monoclinic HfO2 (P21/c), Nb on Hf's site next to a vacancy of O, charge -2, spin 1/2, on the O site with 4 Hf at a mean 2.20 Å, about C1 symmetry, nucleus: O with 2 Hf at 2.01 to 2.02 Å and 1 Nb at 2.08 Å, 2.08 Å from the atom with the most spin by DD-PBE0 on HSE06 geometries → isotropic ¹⁷O hyperfine coupling a -2.26 MHz, axial ¹⁷O hyperfine coupling b (A∥ = a + 2b) -5.53 MHz, net spin on the atom (in its Voronoi cell) 0.046 electrons